Simulation summary

Formula & Space group & Method & Calculated E$_{gap}$ [eV] \\
\hline
Ca$_{4}$Cu$_{3}$Pt & No. 25 & DFT-r2SCAN & 0.00 \\